First-principles data

gaseous methoxo(methyl)bis(methylcyclopentadienyl)zirconium (Zr(MeCp)2Me(OMe)), C atom (bonded to 3 C and Zr; one of 2 alike), gas phase, single molecule by PBEsol ΔSCF on r2SCAN+rVV10 geometries (remark: its lab check passed, but lacked some of these elements) -> C 1s core ionization energy (vacuum-level reference, calibrated using one measured peak) 290.06 eV, ΔBE(C 1s) vs. gas-phase CH₄ (reference C bonded to 4 H) -0.78 eV
Ge (P6₃/mmc, hexagonal), interstitial Na at the I3 (T2) stacking fault on (0001), +1 charge state, referenced to its preferred site in the bulk by HSE06 on r2SCAN geometries (VASP) (remark: not checked against measurements) -> segregation energy at a site with 6 germanium neighbours, 0.0 Å from the fault centre 0.015 eV
gas-phase dissociative ionization e⁻ + InMe(SH) → In(SH)⁺ + CH3 + 2 e⁻ by CCSD(T)//ωB97X-D3(BJ) (remark: not checked against measurements) -> thermochemical reaction threshold ΔE(0 K) 9.34 eV
α-cristobalite SiO2(101) with 4.9 single silanols per nm², reaction O-AlCl2* + H2O + H2O → O-AlCl(OH)* + HCl + H2O (co-reactant's ligand exchange; following O-H* + AlCl3 → O-AlCl2* + HCl; the grafted Al is bonded to one O and one OH of the surface), 1.63 nm² cell by ωB97M-V//r2SCAN+rVV10 (remark: not checked against measurements) -> adsorption energy of both molecules together, before reaction, negative if bound -1.51 eV, reaction energy with both reactants and products at infinite separation 0.13 eV, energy of reaction from isolated reactants to adsorbed products, before any product desorbs -0.54 eV, total desorption energy of the two gaseous products 0.67 eV
gaseous SnHI2, name: hydridodiiodotin by r2SCAN-D4//ωB97X-D3(BJ) (remark: not checked against measurements; probably a little low, as the bonds to iodine come out too short) -> EA_v 2.42 eV, E(neutral) − E(anion) at the anion's equilibrium geometry 3.40 eV
zinc-blende GaSb (F4̄3m, cubic), P_{Ga} defect by r2SCAN+rVV10 with HSE06 band edges -> minimum stable charge state 0.00 e
Cu (Fm3̄m, cubic), substrate-free layer, 0.89 nm thick, parallel to the (100) plane, thickness of 5 atomic planes by r²SCAN -> relaxed interlayer spacing d_1,2 (layers numbered from the top) 1.739 angstrom, relaxed interlayer spacing d_2,3 (layers numbered from the top) 1.803 angstrom, relaxed interlayer spacing d_3,4 (layers numbered from the top) 1.803 angstrom
gas-phase DI channel e⁻ + ZrH₂F → 2e⁻ + ZrH₂⁺ + F by r2SCAN-D4//ωB97X-D3(BJ) (remark: not checked against measurements) -> thermochemical reaction threshold ΔE(0 K) 14.01 eV
hydrogenated amorphous silicon nitride (SiN:H) with 20% H (modelled as Si44N62H26), one Ne atom, at one cell's lowest site, centred 2.65 Å from the nearest atom of the undisturbed glass, closest contact Ne to H 2.65 Å, at rest by r2SCAN+rVV10 (remark: the glass is a bond-switching model) -> QTAIM charge of Ne -0.02 e, maximum host-atom displacement 0.02 angstrom, glass strain energy 0.00 eV
a-InGaZnO (In:Ga:Zn = 3:1:2) with one O atom replaced by F by r²SCAN (remark: a learned potential made the glass; not checked against measurements; some sites trap no further electrons; some of its traps are shallow in r2SCAN, and may ionise in a larger cell) -> spread (1σ) of the +1/-1 defect transition level over sites 0.30 eV
TaTe₄ (P4/mcc, tetragonal), after r2SCAN structural relaxation by r2SCAN with spin–orbit coupling + Boltzmann transport with a constant mean free path (remark: the same calculation in r2SCAN missed its lab check; without dispersion, so weakly bound layers or chains may lie too far apart; so anisotropic that a polycrystal's value can lie far from the mean) -> n_H(295 K) from the magnitude of the mean Hall coefficient 0.428 ×10²² cm⁻³, Hall-effect mobility at 295 K per nm of carrier mean free path 3.42 cm²/Vs
the reaction CH2C* → CH2* + C* on Al/Sc-terminated Al3Sc(111) by RPBE//rev-vdW-DF2 -> activation energy (E_a) relative to the adsorbed reactant state 1.95 eV